First-principles data

| formula | symmetry | case | theory | remark | surface energy [J/m2] |
|---|---|---|---|---|---|
| ScHfP2 (11-20) surface | R-3m | 12.9 Å thick | vdW-DF2 | doubtful: it includes the strain energy of another functional's geometry | 1.4 |
| Zr8N2O (010) surface | C2/m | 11.5 Å thick | HSE06 hybrid DFT | doubtful: it includes the strain energy of another functional's geometry | 2.2 |